Calculated properties

GaN (gallium nitride), interstitial titanium atom (Ti_{i}), chemical potentials referenced to the elemental phases | HSE06 (remark: a lower state may be missing; a hybrid suits this metal reservoir poorly; not checked against measurements) | defect formation energy at mid-gap 3.18 eV | most stable charge state with the Fermi level at midgap 3 e | formation energy E_f of the defect with charge +4 for a Fermi level at the top of the valence band -2.27 eV | formation energy E_f of the defect with charge +3 for a Fermi level at the top of the valence band -1.64 eV | formation energy E_f of the defect with charge +2 for a Fermi level at the top of the valence band 0.25 eV | formation energy E_f of the defect with charge +1 for a Fermi level at the top of the valence band 3.42 eV
a-Si3N4 with 4.3 NH2/nm² and 4.3 NH/nm², reaction N-H* + RuCp2 → N-Ru(C5H5)* + CpH (RuCp2 = bis(cyclopentadienyl)ruthenium) at a full inhibitor layer of butanal (bound by butanal → C4H8O*; 0.9 per nm²), A = 1.16 nm², P = 10 Pa | transition-state theory on optB88-vdW//r²SCAN+rVV10 (remark: not checked against measurements; its edge-sharing tetrahedra may be unusually reactive; one patch of a glass that a learned potential made; the slab has a lower form; with estimated vibrations) | Arrhenius activation energy referenced to the adsorbed state at 250 °C 2.26 eV | log10 of the rate constant from the adsorbed state in s⁻¹ at 250 °C -10.0 | log10(k_rev/s⁻¹) at 250 °C 7.5 | Arrhenius desorption energy E_des of the gaseous product, T = 250 °C 1.13 eV | base-10 logarithm of the product desorption rate constant in s⁻¹ at 250 °C 7.5 | log10 of the reaction probability at 250 °C -17.5
amorphous mixed oxide of indium, gallium and zinc in the atomic proportions 5:1:3, O atom (bonded to 3 In; 2.64 Å from the defect) at interstitial H (charge -1; as H on metal; nearest metals In at 1.8 Å, In at 2.1 Å, Zn at 2.3 Å, In at 3.2 Å and In at 3.3 Å) | r2SCAN (remark: such values missed their lab check; a learned potential made the glass; usually not the lowest form at this charge; includes a lasting rearrangement of the glass) | ¹⁷O quadrupolar coupling constant C_Q 4.47 MHz | electric field gradient asymmetry parameter 0.57
amorphous Ga-Zn oxide (Ga:Zn = 2:1), O vacancy holding one H (charge 0; as H on metal; the missing O was bonded to 3 Ga; nearest metals Ga at 1.6 Å, Ga at 1.9 Å, Ga at 2.1 Å, Ga at 3.6 Å and Ga at 3.6 Å) | HSE06 (remark: not checked against measurements; a learned potential made the glass) | energy above the average of the two neighbouring charge states (positive values indicate a form that is never stable) 0.96 eV
gaseous InH3(NMe3), name: trihydrido(trimethylamine)indium | ωB97M-V//ωB97X-D3(BJ) | energy change of the cation on relaxation from the neutral geometry (cation consists of weakly bound fragments) -0.92 eV
electron-attachment-induced fragmentation of vapor-phase AsH2(CF3) into AsH(CF3)⁻ and neutral H | PBE0-D3(BJ)//ωB97X-D3(BJ) (remark: not checked against measurements) | reaction threshold energy from thermochemistry at 0 K 1.20 eV
the aqueous reaction H2O2 + Mo(O)2(OH)(OMo(O)2(OH)) → Mo(O)2(OH)2 + Mo(O)2(OH)(OOH), undissociated molecules at 1 mol/L in pure water, no explicit solvent | DLPNO-CCSD(T)/CBS//B3LYP-D4 plus ωB97M-V/SMD solvation (remark: checked against only a few measurements) | free-energy change ΔG from reactants to products at 25 °C 25.4 kJ/mol
Ta(CH3)3Cl2* dissociation to Ta(CH3)3Cl* + Cl* over ε-TaN(10-11) with N termination | rev-vdW-DF2 (remark: it probably has a faster way to split) | length of the breaking Ta-Cl bond in the transition state 2.92 Å | magnitude of the TS imaginary frequency with the slab atoms held fixed 63 cm-1 | net QTAIM charge on the adsorbate in the transition state -0.73 e | ΔE_ZPE‡ for the forward reaction -0.02 eV
α-titanium (P63/mmc, hexagonal), at the r2SCAN equilibrium geometry | LAK + Boltzmann transport with a constant mean free path (remark: not checked against measurements; the lattice has imaginary phonons at 295 K in one or more functionals) | three-axis average of the transverse orbital MR at a field-mean free path product of 100 T nm 0.25 % | three-axis average of the transverse orbital MR at a field-mean free path product of 1000 T nm 16 % | longitudinal orbital magnetoresistance Δρ/ρ at Bℓ = 100 T nm, averaged over three axes 0.044 % | longitudinal orbital magnetoresistance Δρ/ρ at Bℓ = 1000 T nm, averaged over three axes 1.5 %
Be-alloyed rock-salt MgO containing 4 Be in place of Mg per 16 formula units, one quasi-random cell, (001) film at -2% biaxial strain, space group P1, pseudocubic axes a ≤ b, single domain at 0 K and fixed strain | PBEsol (remark: the same calculation in r2SCAN+rVV10 missed its lab check; r2SCAN+rVV10 misses the rise in permittivity seen in real (Be,Mg)O films) | lowest eigenvalue of ε(0) 8.27 | intermediate principal value of the static permittivity tensor 9.79 | largest principal zero-frequency dielectric constant 13.7
Sn on In's site beside a vacancy of Se in free-standing monolayer InSe | rev-vdW-DF2 (remark: such values missed their lab check) | transition level ε(2+/1+) measured from the VBM -0.88 eV | transition level ε(2+/1+) measured down from the CBM 2.35 eV | Fermi-level position of the +2/+1 charge-state transition, with the vacuum level as zero -7.04 eV | transition level ε(1+/0) measured from the VBM 0.74 eV | transition level ε(1+/0) measured down from the CBM 0.73 eV | Fermi-level position of the +1/0 charge-state transition, with the vacuum level as zero -5.42 eV
CuAl2 (I4/mcm), In on Al's site | r2SCAN | net Bader charge of indium -0.08 e | local magnetic moment on In 0.0 μB | defect relaxation volume 7.8 Å3 | closest In-Cu contact 2.65 Å | closest In-Al contact 2.78 Å
gas-phase dissociative electron attachment e⁻ + SnCl2(OEt) → SnCl2⁻ + OEt | PBE0-D3(BJ)//ωB97X-D3(BJ) (remark: not checked against measurements; a structure keeps a stray imaginary mode) | reaction threshold energy from thermochemistry at 0 K -0.38 eV
Hf0.5Zr0.5O2:Y (Pca2₁, 6.25% cation-site substitution, 1.56% of O sites vacant for charge balance), (001) film, -1% biaxial strain, Hf15Zr15Y2O63 SQS cell, homogeneous polarization switching via Pbcm with O crossing the cation planes | r2SCAN (remark: the same calculation in r2SCAN+rVV10 missed its lab check; real films switch at far lower fields) | forward-switching intrinsic Ec, from the steepest gradient of the energy–polarization path 18.2 MV/cm | Ec,int from the path's maximum slope, backward direction 17.6 MV/cm
C (Fd-3m), F on C's site, charge +2, 1 unpaired electron, no free-carrier scattering, 1e20 defects/cm³ | PBEsol (partly with r²SCAN force constants) + T-matrix and Boltzmann transport (remark: the same calculation in r2SCAN missed its lab check on dopants that give free carriers; leaves out scattering by the defect's spin or reorientation; from a small supercell, whose images affect the defect strongly; rough, as a distortion around the defect is nearly unstable; rough, as it relaxed to another structure than r2SCAN's; that move may be an artifact of one k-point) | average inverse phonon lifetime due to defects at 4 THz 3.9 ns⁻¹ | average inverse phonon lifetime due to defects at 6 THz 6.0 ns⁻¹ | average inverse phonon lifetime due to defects at 8 THz 73 ns⁻¹ | average inverse phonon lifetime due to defects at 12 THz 67 ns⁻¹ | average inverse phonon lifetime due to defects at 16 THz 170 ns⁻¹ | average inverse phonon lifetime due to defects at 24 THz 110 ns⁻¹
dissociation of adsorbed SiF3 into adsorbed SiF2 and F on Ir(211) | optB88-vdW//rev-vdW-DF2 (remark: the same calculation in rev-vdW-DF2 missed its lab check) | transition-state energy relative to the adsorbed reactant 1.06 eV
TaAs (tantalum arsenide) (I41md, tetragonal), self-supporting film (orientation (100), thickness 1.72 nm), thickness of 10 atomic planes | r2SCAN (remark: not checked against measurements) | energy per atom relative to the bulk crystal at 0 K 0.303 eV/atom | excess energy normalized by the nominal surface area at 0 K 2.41 J/m2
unsupported (001) nanosheet comprising 6 cationic layers of antipolar Pbca-HfO2, orientation given for a 10.0 × 5.2 × 5.0 Å bulk cell, each surface with 2 NH in place of 2 O per 52 Å² | one-shot HSE06 on r²SCAN+rVV10 orbitals and geometries (remark: not checked against measurements; sensitive to the arrangement of H; the k-mesh can miss a band edge) | electron affinity measured from the bulk EC to the mean of the two surface vacuum levels 1.41 eV
organosilicate glass (SiCOH) with CH2 as a quarter of its bridges (modelled as Si32C16O48H32), reaction Si-O + NH3 → Si-NH2 + H-O of one molecule with one Si-O bond, at one 1.62 Å bond picked for a low product, with the attacked Si bonded to 4 O, and the leaving O to 2 Si at an angle of 131° to the bond | transition-state theory on r²SCAN+rVV10 (remark: not checked against measurements; the glass is a bond-switching model; may be several orders of magnitude too high; no tunnelling or back reaction) | intrinsic rate constant at 25 °C with the molecule in place at the bond (log10 of the value in s⁻¹) -38.3 | log₁₀ k_eff (effective rate per bond in s⁻¹, equilibrium with 1 bar gas, 25 °C) -38.3
NbAs (niobium arsenide) (I41md, tetragonal), self-supporting film (orientation (001), thickness 1.77 nm), 12 at. layers, dissimilar faces, top Nb-term. with ordered H(ads), 8.3 at./nm², T = 300 K, I ∥ lower-conductance in-plane <100>, atomic-sphere-projected | r2SCAN (remark: magnetic here, unlike the bulk, perhaps spuriously; functionals differ widely on its moments) | fraction of the ballistic conductance carried by the adsorbed H atoms 0.1 % | proportion of the total ballistic conductance G_bal in atomic plane 1 from the top (a plane of niobium) 22.9 % | proportion of the total ballistic conductance G_bal in atomic plane 2 from the top (a plane of arsenic) 1.7 % | proportion of the total ballistic conductance G_bal in atomic plane 3 from the top (a plane of niobium) 11.7 % | proportion of the total ballistic conductance G_bal in atomic plane 4 from the top (a plane of arsenic) 1.3 % | proportion of the total ballistic conductance G_bal in atomic plane 5 from the top (a plane of niobium) 8.6 %
amorphous mixed oxide of indium, gallium and zinc in the atomic proportions 4:1:1, O atom (bonded to 2 In and 1 Zn; 3.07 Å from the defect) at an O vacancy holding one H (charge -1; as H on metal; the missing O was bonded to 4 In; nearest metals Ga at 1.7 Å, In at 1.7 Å, In at 1.8 Å, In at 3.2 Å and Zn at 3.6 Å) | LAK on r²SCAN geometries (remark: such values missed their lab check; a learned potential made the glass; it may ionize in a larger cell; metals trap two of the electrons, and in HSE06 such forms are almost never as stable as charge +1) | ¹⁷O quadrupolar coupling constant C_Q 4.45 MHz
β-ZrF4 (100) surface, reaction ZrH* + F* + SiH4(g) → ZrH2* + SiH3F(g) at a top Zr atom (originally bonded to 6 F), surface unit cell of 1.54 nm² | ωB97M-V//r²SCAN+rVV10 (remark: not checked against measurements) | ΔE_uptake of the ligand 0.95 eV
hexagonal wurtzite Al0.75Sc0.25N with a cation-site Ti fraction of 8.33% and an anion-site C fraction of 8.33%, cell and ions relaxed to zero stress, one Al32Sc12Ti4C4N44 SQS cell, single ferroelectric domain | r2SCAN (remark: the same calculation in r2SCAN+rVV10 missed its lab check) | piezoelectric modulus d33 19.2 pm/V | piezoelectric modulus d31 -6.8 pm/V | piezoelectric modulus d15 -1.8 pm/V | effective d33,f of a film clamped by its substrate, along c 11.32 pm/V
amorphous In-Ga-O with In:Ga = 2:1, O atom (bonded to 4 In at 2.03 to 2.37 Å), defect-free quenched configuration #2 | r²SCAN with semicore states (remark: such values missed their lab check; a learned potential made the glass) | ¹⁷O quadrupolar coupling constant C_Q 2.82 MHz
Nb (niobium) (Im-3m, cubic), self-supporting film (orientation (111), thickness 0.67 nm), 7-atomic-layer film with current flowing along [10-1] at 300 K | PBEsol on rescaled r²SCAN geometries (remark: not checked against measurements; functionals differ widely on its moments) | ballistic conductance per unit width at E − EF = -0.2 eV 7.21 G₀/nm | ballistic conductance per unit width at E − EF = -0.1 eV 5.61 G₀/nm | ballistic conductance per unit width at E − EF = +0.1 eV 6.27 G₀/nm | ballistic conductance per unit width at E − EF = +0.2 eV 6.51 G₀/nm
reaction Co(CH3CH(CH2)CH3)Cl* → Co(CH3C(CH2)CH3)Cl* + H* on Al/Co-terminated CoAl(110) | rev-vdW-DF2 (remark: this method missed its lab check; the program warned about an electronic state; the barrier may be too low, as DFT didn't follow the whole path; the saddle is mainly another motion than the bond's breaking) | transition-state energy relative to the adsorbed reactant 0.29 eV
the gas-phase reaction SiH3(OSiH3) → SiH2(OSiH3) + H | PBE0-D3(BJ) | length of the Si-H bond to the dissociating ligand before dissociation 1.486 Å | total bond order to the leaving ligand (Wiberg-Mayer analysis) 0.92 | relaxed force constant (1/compliance constant) of the scissile bond 280 N/m | atoms-in-molecules (AIM) charge on the leaving ligand in the reactant -0.68 e | De to unrelaxed fragments 387 kJ/mol
In_i in amorphous SiO2, net charge +1, mean of the cells | r2SCAN (remark: a learned potential made the glass) | Q_Bader(In) at the saddle point of the migration path 0.91 e | saddle-point net spin moment for migration 0 μB | nearest-neighbor distance of In at the transition state of migration 2.52 Å | deformation energy of the glass at the diffusion transition state 0.54 eV
pristine RuAl (110) facet, C atom (in CO; bonded to O, and to Ru of the surface; one of 2 alike) of reacted dicobalt hexacarbonyl tert-butylacetylene (split into C10H9Co2O4 (on Al and Ru), 2 × CO (on Ru) and H (on Ru)), 1.00 nm⁻² coverage | r²SCAN on r²SCAN+rVV10 geometries (remark: other products may be lower) | Bader effective charge of carbon in the ground state 0.83 e | atoms-in-molecules (AIM) charge on C with the core vacancy present and its charge counted 0.16 e | change in adsorbate Bader electron population from the ground state to the core-hole state (overestimates electron transfer) 1.10
polar orthorhombic (Pca21) HfO2 with La on 6.25% of the cation sites and compensating vacancies on 1.56% of the O sites, stress-free, one quasi-random Hf30La2O63 cell, uniform polarization reversal with oxygen crossing the cation planes, through Pbcm | LDA (remark: the same calculation in r2SCAN+rVV10 missed its lab check; real films switch at far lower fields) | forward-switching intrinsic Ec, from the steepest gradient of the energy–polarization path 18.9 MV/cm | Ec,int from the path's maximum slope, backward direction 18.2 MV/cm
La-substituted wurtzite Al0.75Sc0.25N (8.33% cation-site substitution), biaxially strained (+1%) (0001) film, single Al32Sc12La4N48 SQS, coherent polarization reversal through the layered hexagonal phase | LDA (remark: the same calculation in r2SCAN+rVV10 missed its lab check; real films switch at far lower fields) | forward-switching intrinsic Ec, from the steepest gradient of the energy–polarization path 22.3 MV/cm | Ec,int from the path's maximum slope, backward direction 21.2 MV/cm
3C-silicon carbide (F-43m, cubic), chromium on the silicon site (Cr_{Si}), neutral defect with 2 unpaired electrons, concentration 1 × 10²⁰ cm⁻³ | r²SCAN + T-matrix and Boltzmann transport (remark: this method missed its lab check; leaves out scattering by the defect's spin or reorientation) | average inverse phonon lifetime due to defects at 2 THz 0.11 ns⁻¹ | average inverse phonon lifetime due to defects at 3 THz 0.69 ns⁻¹ | average inverse phonon lifetime due to defects at 4 THz 3.1 ns⁻¹ | average inverse phonon lifetime due to defects at 6 THz 86 ns⁻¹ | average inverse phonon lifetime due to defects at 8 THz 120 ns⁻¹ | average inverse phonon lifetime due to defects at 12 THz 58 ns⁻¹